DFT results

zinc-blende GaAs in F-43m, Re on Ga's site, charge 0, atom: As with 1 Re at 2.40 Å and 3 Ga at 2.48 Å, 2.4 Å from the defect; r2SCAN ΔSCF (remark: such values missed their lab check; one k-point can split like atoms by about 0.3 eV); As 3d XPS chemical shift relative to the defect-free host: -0.08 eV; initial-state contribution to the As 3d core-level shift relative to the perfect crystal: -0.03 eV; ΔE_B(As 3d) due to final-state effects (vs. the pristine host): -0.05 eV